[r2SCAN+rVV10] Pm-3m LaSn3(110) on Pca21 HfO2(100) (remark: this method failed a lab check: work of separation): work of separation = 0.947 J/m²
[r2SCAN+rVV10] MoTe2(001) (P21/m)/Ir(111) (Fm-3m) junction: work of separation = 1.67 J/m², shortest distance across = 2.63 Å, contact potential = -0.806 eV
[r2SCAN+rVV10] F-43m CdSe(100) on Fd-3m ZnGa2O4(100), fit 2: shortest distance across = 2.29 Å, interface dipole = 0.780 eV
[r2SCAN+rVV10 with HSE06 band edges] ScTaO4(110) (P2/c) with a NbGa3(112) (I4/mmm) overlayer, lattice match 3 (remark: this method failed a lab check: a barrier's change between two metals on one substrate): electron barrier = 1.91 eV, hole barrier = 3.89 eV
[r2SCAN+rVV10] Pd2Si(10-10) (P-62m)/Rb2PtS2(011) (Immm) junction: shortest distance across = 2.51 Å, interface dipole = 2.95 eV
[r2SCAN+rVV10 with HSE06 band edges] BaF2(111) (Fm-3m)/SrCuAs(0001) (P63/mmc): valence offset (film less substrate) = -8.14 eV, conduction offset (film less substrate) = 0.175 eV
[r2SCAN with hybrid band edges] B2Si2O7–4H-SiC interface (remark: a learned potential made the glass; this method failed a lab check: barrier for electrons): electron barrier = 3.81 eV
[r2SCAN+rVV10] InOBr/WSi2N4 vdW heterojunction: binding energy = 14.1 meV/Å², spacing = 3.36 Å, interface dipole = 0.0540 eV
[r2SCAN+rVV10] Ca3SnO(110) (Pm-3m)/BN(0001) (P63/mmc) junction: work of separation = 0.295 J/m², shortest distance across = 2.86 Å, interface dipole = 0.821 eV
[r2SCAN+rVV10] PbTi3O7(101) (P21/m)/CdCl2(0001) (R-3m) junction, lattice match 2: work of separation = 0.320 J/m², shortest distance across = 2.22 Å, interface dipole = -0.435 eV
[r2SCAN+rVV10 with HSE06 band edges] RbIO3(11-20) (R3m)/MoTe2(0001) (P63/mmc): valence offset (film less substrate) = -1.72 eV, conduction offset (film less substrate) = 0.664 eV
[r2SCAN+rVV10] P63/mmc Ti2GaC(0001) on P63mc CdS(10-10) (remark: this method failed a lab check: work of separation): work of separation = 2.66 J/m²
[r2SCAN+rVV10 with HSE06 band edges] BaWO4(001) (I41/a)/WSe2(0001) (P63/mmc): valence offset (film less substrate) = -2.96 eV, conduction offset (film less substrate) = 1.84 eV
[r2SCAN] TaO2.14N0.24–4H-SiC interface (remark: a learned potential made the glass): insulator density = 7.27 g/cm³, insulator's optical permittivity = 4.33
[r2SCAN+rVV10] Os(0001)/rutile-type SnO2(101) interface: spacing = 1.81 Å
[HSE06 with spin-orbit coupling where it matters, over all directions] GaSiO3 [P-31m, no. 162]: electron effective mass = 0.42 electron masses